First-principles data

Calculations on monoclinic RhNi2Pt2 (space group C2/m) with r2SCAN yield a density of 15.16 g cm⁻³, a mean NN distance of 2.613 Å, a unit-cell edge length a of 8.333 Å, a cell length b of 3.783 Å, a unit cell dimension c of 5.875 Å and a β angle of the conventional unit cell of 133.8 °.